formula, symmetry, system, theory, mean electron effective mass [electron masses]
XeCl4, I4/m, at 4 GPa, r2SCAN+D3(BJ)-ATM, 0.59